Simulation summary

amorphous SiO2 with 4.1 OH per nm², MoCl5 adsorbed on a full inhibitor layer of ethanol (bound by EtOH + OH* → C2H5O* + H2O; 3.4 per nm²), less one molecule per cell,, 1.45 nm² cell | HSE06-D3(BJ)//r2SCAN+rVV10 (remark: not checked against measurements; one patch of a glass that a learned potential made; the slab has a lower form) | molecular adsorption energy (negative if bound): -1.12 eV
bare (100) face of TiN, MoO2Cl2 adsorbed on a full inhibitor layer of aniline (bound by aniline → C6H6N* + ½ H2; 4.5 per nm²), less one molecule per cell,, 1.78 nm² supercell | optB88-vdW//r2SCAN+rVV10 (remark: not checked against measurements) | molecular adsorption energy (negative if bound): -3.73 eV